crystal; case; functional; remark; result
single H atom inserted into amorphous Ru72B28; one supercell, lowest-energy site, Ru at 1.88, 1.91, 1.91, 1.97 and 2.29 Å, without ZPE; RPBE on rescaled r2SCAN geometries; "the same calculation in r2SCAN missed its lab check on diffusion barriers; a learned potential made the glass"; lowest site solution energy per atom referenced to gaseous H2 0.28 eV
single C atom inserted into amorphous WN; one supercell, lowest-energy site, W at 2.05, 2.07, 2.09, 2.16 and 2.22 Å, without ZPE; r2SCAN; "not checked against measurements; a most stable site has a host atom moved to another place, and a lower one may have been missed; a learned potential made the glass"; solution energy per solute atom at the energetically preferred site, with respect to diamond 0.09 eV
single B atom inserted into amorphous Ti35Si22N43; in one cell, at the most stable site, with nearby atoms N 1.48, Si 2.05, Si 2.14, Ti 2.26, Ti 2.33, Ti 2.52, Ti 2.88 Å away, without zero-point energy; r2SCAN; "not checked against measurements; a learned potential made the glass"; E_sol per atom at the most stable site, α-rhombohedral B reference 0.01 eV
single He atom inserted into amorphous MoN; in one cell, at the most stable site, with nearby atoms N 2.21, N 2.28, N 2.30, N 2.36, N 2.41, N 2.46, Mo 2.60, Mo 2.65, Mo 2.74, Mo 2.79, Mo 2.82, Mo 2.85, Mo 3.04 Å away, without zero-point energy; r2SCAN; "not checked against measurements; a learned potential made the glass"; solution energy at the most stable site per atom, relative to He gas 1.03 eV